First-principles data

When the (001) surface of ScMnFe (Imma) (ending in half a plane of Mn over Sc) is calculated with r2SCAN, the outward relaxation of surface Mn atoms relative to the slab center is 0.01 Å.

We ran r2SCAN on the (110) surface of HoAl3 (Pm-3m) (ending in half a plane of Al over HoAl) and found that its outward relaxation of surface Al atoms relative to the slab center is -0.22 Å.

When a (10-10)-oriented surface of delta-Al3Pd2 (terminated by a half-occupied layer of Al over PdAl) is calculated with r2SCAN, the outward relaxation of surface Al atoms relative to the slab center is -0.09 Å.

When a (0001)-oriented surface of trigonal AgP2S6Sc (P-31c) (terminated by 3 S over P) is calculated with r2SCAN+rVV10, the outward relaxation of surface S atoms relative to the slab center is 0.02 Å.

When a (011)-oriented surface of orthorhombic CNZr4 (Imma) (terminated by a half-occupied layer of N over 4 Zr) is calculated with r2SCAN, the outward relaxation of surface N atoms relative to the slab center is -0.30 Å.

We ran r2SCAN on the (121) surface of GdScS3 (Pnma) (ending in S over 2 S) and found that its outward relaxation of surface S atoms relative to the slab center is -0.09 Å.

When a (001)-oriented surface of orthorhombic O4Rh2Sr (Pmmn) (terminated by a half-occupied layer of Rh over Sr) is calculated with r2SCAN, the outward relaxation of surface Rh atoms relative to the slab center is -0.38 Å.

When a (100)-oriented surface of tetragonal B2Mg2NiRh5 (P4/mbm) (terminated by Rh over Mg) is calculated with r2SCAN, the outward relaxation of surface Rh atoms relative to the slab center is -0.13 Å.

When a (001)-oriented surface of orthorhombic palladium ditelluride (Cmce) (terminated by Te over Pd) is calculated with r2SCAN+rVV10, the outward relaxation of surface Te atoms relative to the slab center is -0.01 Å.

When the (001) surface of CuAuF4 (P-1) (ending in Au over F) is calculated with r2SCAN, the outward relaxation of surface Au atoms relative to the slab center is -1.07 Å.

When a (100)-oriented surface of orthorhombic GePtY (Pnma) (terminated by a half-occupied layer of Y over Ge) is calculated with r2SCAN, the outward relaxation of surface Y atoms relative to the slab center is -0.21 Å.

We ran r2SCAN on a (11-20)-oriented surface of rhombohedral AlPSeZn (R3m) (terminated by AlPSeZn over AlPSeZn) and found that its outward relaxation of surface Zn atoms relative to the slab center is -0.39 Å, its outward relaxation of surface P atoms relative to the slab center is 0.13 Å, its outward relaxation of surface Al atoms relative to the slab center is -0.51 Å and its outward relaxation of surface Se atoms relative to the slab center is 0.22 Å.

When a (100)-oriented surface of orthorhombic titanium diphosphide (Pnma) (terminated by P over P and Ti) is calculated with r2SCAN, the outward relaxation of surface P atoms relative to the slab center is -0.11 Å.

We ran r2SCAN on a (100)-oriented surface of monoclinic Hf3S8Sn2 (C2/m) (terminated by Sn over 4 S) and found that its outward relaxation of surface Sn atoms relative to the slab center is -0.18 Å.

When the (10-10) surface of Fe6Ge2B (P-62m) (ending in Fe over Ge) is calculated with r2SCAN, the outward relaxation of surface Fe atoms relative to the slab center is -0.15 Å.

When a (001)-oriented surface of CuAu-I-type MnPd (terminated by a half-occupied layer of Mn over Pd) is calculated with r2SCAN, the outward relaxation of surface Mn atoms relative to the slab center is -0.24 Å.

We ran r2SCAN on a (010)-oriented surface of orthorhombic GeN4SnZn2 (Pmn2_1) (terminated by Zn2N2 over SnGeN) and found that its outward relaxation of surface N atoms relative to the slab center is -0.01 Å and its outward relaxation of surface Zn atoms relative to the slab center is -0.27 Å.

We ran r2SCAN on a (0001)-oriented surface of hexagonal BaCuP (P6_3/mmc) (terminated by a half-occupied layer of Ba over CuP) and found that its outward relaxation of surface Ba atoms relative to the slab center is -0.36 Å.

When the (31-1) surface of Ni5Pt2 (C2/m) (ending in Ni5Pt2 over Ni5Pt2) is calculated with r2SCAN, the outward relaxation of surface Pt atoms relative to the slab center is 0.01 Å and the outward relaxation of surface Ni atoms relative to the slab center is -0.03 Å.

We ran r2SCAN+U on a (100)-oriented surface of orthorhombic rubidium vanadyl phosphate (P2_12_12_1) (terminated by O over 2 O) and found that its outward relaxation of surface O atoms relative to the slab center is -0.28 Å.

We ran r2SCAN on the (100) surface of Ba2TaO3N (Cmcm) (ending in BaO over TaON) and found that its outward relaxation of surface Ba atoms relative to the slab center is -0.02 Å and its outward relaxation of surface O atoms relative to the slab center is -0.03 Å.

When a (210)-oriented surface of orthorhombic KPS4Sr (Pnma) (terminated by K over S) is calculated with r2SCAN+rVV10, the outward relaxation of surface K atoms relative to the slab center is -0.24 Å.

We ran r2SCAN on the (0001) surface of LuIr3B2 (P6/mmm) (ending in half a plane of LuB2 over 3 Ir) and found that its outward relaxation of surface Lu atoms relative to the slab center is -0.13 Å and its outward relaxation of surface B atoms relative to the slab center is -0.31 Å.

When a (102)-oriented surface of tetragonal lanthanum copper oxysulfide (P4/nmm) (terminated by CuO over LaS) is calculated with r2SCAN, the outward relaxation of surface Cu atoms relative to the slab center is -0.53 Å and the outward relaxation of surface O atoms relative to the slab center is 0.06 Å.